Calculated properties

Task: estimate the RPBE result for the (100) surface of Au3Bi (Pmmn) (4.6 Å film) (remark: doubtful: it includes the strain energy of another functional's geometry).
Answer: surface energy 0.46 J/m2

Q: What does LDA give for the (11-20) facet of B2NP (R3m) (8.7 Å film) (remark: doubtful: it includes the strain energy of another functional's geometry)?
A: The surface energy is 0.79 J/m2.

Task: estimate the LDA result for the (010) facet of Pt3NiSi4 (P21/m) (8.8 Å film) (remark: doubtful: it includes the strain energy of another functional's geometry).
Answer: surface energy 2.01 J/m2

Task: estimate the MEAM (force field) result for the (100) facet of PtNi5 (Cmmm) (3.6 Å film).
Answer: surface energy 1.93 J/m2

Q: What does WC give for the (001) facet of C54 TiSi2 (10.7 Å film) (remark: doubtful: it includes the strain energy of another functional's geometry)?
A: The surface energy is 2.10 J/m2.

Task: estimate the SevenNet-0 (machine-learned potential) result for the (110) facet of TiCrN2 (P4/mmm) (6.2 Å film).
Answer: surface energy 0.91 J/m2

Q: What does PBEsol give for the (11-20) surface of InAlAsSb (R3m) (5.8 Å film) (remark: doubtful: the cell's symmetry or starting geometry may have kept it from a lower structure)?
A: The surface energy is 0.57 J/m2.

Task: estimate the MACE-MPA-0 (machine-learned potential) result for the (110) surface of fergusonite YNbO4 (C2/c) (14.4 Å film).
Answer: surface energy 1.08 J/m2

Task: estimate the PBE result for the (001) facet of W2MoSi6 (C222) (19.8 Å film) (remark: doubtful: it includes the strain energy of another functional's geometry).
Answer: surface energy 2.00 J/m2

Task: estimate the PBEsol result for the (010) facet of Ta2O5 (Cmmm) (6.5 Å film).
Answer: surface energy 0.78 J/m2

Task: estimate the CHGNet 0.3.0 (machine-learned potential) result for the (010) facet of NbW2Mo (Cmm2) (4.5 Å film).
Answer: surface energy 2.06 J/m2

Task: estimate the PBEsol result for the (001) surface of Mg2ZnO3 (Immm) (4.5 Å film) (remark: doubtful: it includes the strain energy of another functional's geometry).
Answer: surface energy 2.33 J/m2

Q: What does PBE+D3 give for the (001) facet of tetragonal gamma-LiAlO2 (6.3 Å film) (remark: doubtful: it includes the strain energy of another functional's geometry)?
A: The surface energy is 1.90 J/m2.

Task: estimate the MACE-MPA-0 (machine-learned potential) result for the (010) surface of orthorhombic MgGeN2 (Pna21) (10.0 Å film).
Answer: surface energy 1.81 J/m2

Task: estimate the SevenNet-0 (machine-learned potential) result for the (100) facet of Re2RuPtSi2 (Pmn21) (7.9 Å film).
Answer: surface energy 1.60 J/m2

Task: estimate the WC result for the (11-20) facet of InAl2As3 (P3m1) (4.1 Å film) (remark: doubtful: it includes the strain energy of another functional's geometry).
Answer: surface energy 0.56 J/m2

Task: estimate the PW91 result for the (010) facet of InGa2P2As (Imm2) (4.0 Å film).
Answer: surface energy 0.50 J/m2

Q: What does vdW-DF-C09 give for the (11-20) facet of CrN (P-6m2) (9.4 Å film) (remark: doubtful: it includes the strain energy of another functional's geometry)?
A: The surface energy is 3.36 J/m2.

Q: What does PBEsol give for the (001) surface of FeB-type YNi (Pnma) (8.1 Å film)?
A: The surface energy is 1.46 J/m2.

Task: estimate the PBE result for the (110) facet of AlN (F-43m) (7.8 Å film).
Answer: surface energy 2.23 J/m2

Q: What does SevenNet-0 (machine-learned potential) give for the (0001) facet of Au2Cu (P-3m1) (13.2 Å film)?
A: The surface energy is 0.52 J/m2.

Task: estimate the SevenNet-l3i5 (machine-learned potential) result for the (0001) facet of Mo3TlTe3 (P63/m) (9.2 Å film).
Answer: surface energy 0.58 J/m2

Task: estimate the PBE result for the (11-20) surface of TiW2 (P-3m1) (4.4 Å film) (remark: doubtful: it includes the strain energy of another functional's geometry).
Answer: surface energy 2.74 J/m2

Q: What does r²SCAN give for the (11-20) facet of ScZnAlO4 (R3m) (4.8 Å film)?
A: The surface energy is 1.50 J/m2.

Q: What does MEAM (force field) give for the (100) surface of Pd2Ni5 (C2/m) (4.2 Å film)?
A: The surface energy is 1.72 J/m2.

Q: What does MACE-MPA-0 (machine-learned potential) give for the (10-10) facet of ZrN (P63/mmc) (11.0 Å film)?
A: The surface energy is 2.05 J/m2.

Q: What does LDA give for the (11-20) facet of GaAlAsSb (P3m1) (6.3 Å film) (remark: doubtful: it includes the strain energy of another functional's geometry)?
A: The surface energy is 0.71 J/m2.

Q: What does PBE give for the (001) surface of SnBi (Cmce) (6.5 Å film) (remark: doubtful: it includes the strain energy of another functional's geometry)?
A: The surface energy is 0.34 J/m2.

Q: What does PBEsol give for the (100) facet of Ga3N2As (Imm2) (6.9 Å film)?
A: The surface energy is 0.85 J/m2.

Task: estimate the PBEsol result for the (110) facet of VPtSi (F-43m) (8.1 Å film).
Answer: surface energy 1.94 J/m2

Task: estimate the PBEsol result for the (11-20) facet of NaMoSO (R3m) (7.6 Å film) (remark: doubtful: the cells may differ in a second way, such as a distortion that only some of them made, so their differences needn't come from the stated change).
Answer: surface energy 0.23 J/m2

Q: What does PET-OMAD-S (machine-learned potential) give for the (11-20) facet of ZrSiC2 (R3m) (6.6 Å film)?
A: The surface energy is 1.41 J/m2.